First-principles data

Compound	Symmetry	Case	Method	Remark	Result
Rb4KI5	I4/mmm	(001) surface, 18.1 Å film	HSE	-	VBM depth below vacuum 6.27 eV
RuInO4	P2/c	(001) surface, 10.4 Å film	HSEsol	not the ground state	EA 5.17 eV
SrZn	Pnma	(001) surface, 15.5 Å film	PET-MAD-S 1.6 (machine-learned potential)	-	E_surf 0.55 J/m²
Pb3SnS3Se	R3m	-	HSE	-	cell parameter a 4.228 Å; lattice constant c 41.46 Å; density ρ 7.104 g/cm^3; mean nearest-neighbour distance 2.965 Å; minimum interatomic distance 2.912 Å
trigonal Cd5ZnSe6	P31m, #157	(10-10)-oriented surface, 19.1-Å-thick slab	DFT-LDA	-	VBM depth below vacuum 5.86 eV
tetragonal Sr2MnFeO6	P4/mmm, #123	neutral oxygen vacancy (next to 1 Fe and 1 Mn), supercell of 40 atoms	r²SCAN	-	density of electronic states g(E) within roughly 0.4 eV on either side of the Fermi level 0.080 states/eV per atom; electron spin polarization in an energy window around EF 66.16 %; total magnetic moment per cell 29.99 Bohr magnetons; highest spin magnetic moment among all atomic sites 3.698 Bohr magnetons
Ge2SbTe2Se	Pm	-	vdW-DF-cx	doubtful: it includes the strain energy of another functional's geometry	mixing energy relative to Ge2SbSe3 and Ge2SbTe3 in the P21/m structure 3.290 meV/atom
CsCl-type IrAl	-	chromium-on-aluminum substitution, 1/16 substitution	HSE	-	substitution energy 1.62 eV
monoclinic Y6ZnTe3S2	C2/m, #12	phosphorus-on-sulfur substitution, 1/6 substitution	r²SCAN	-	substitution energy 0.62 eV
monoclinic SrMg6In6	C2/m, #12	neutral indium on the magnesium site (site 2 of 2), 26-atom simulation cell, with respect to the elemental phases	PET-OMat-S (machine-learned potential)	-	formation energy 0.15 eV
Mn2Ga2Si	-	(0001) thin film, roughly 10 angstroms thick, using the ordered phase's crystallographic axes	SOGGA	-	net magnetic moment μ 0.78 Bohr magnetons per atom
monoclinic Ga6Al2NP7	Pm, #6	neutral hydrogen interstitial, 32-atom simulation cell, with respect to the elemental phases	SevenNet-l3i5 (machine-learned potential)	-	formation energy -0.56 eV
wolframite indium orthoniobate	-	palladium-on-indium substitution, 1/4 substitution	r²SCAN	-	total magnetic moment per cell 1 Bohr magnetons; highest spin magnetic moment among all atomic sites 0.607 Bohr magnetons
rhombohedral FeCuBi2O6	R3, #146	neutral bismuth vacancy (site 2 of 2), 40-atom simulation cell, with respect to the elemental phases	GGA-PBEsol	not the ground state; doubtful	formation energy 3.60 eV
Sn2AsTe	P-3m1	neutral Sn vacancy (next to 6 Te), 36-atom cell	HSE12	-	density of electronic states g(E) within roughly 0.4 eV on either side of the Fermi level 0.370 states/eV per atom
monoclinic Zn4SnSiGe2P8	Cm, #8	-	GGA-PBEsol	-	E_form -0.14 eV/atom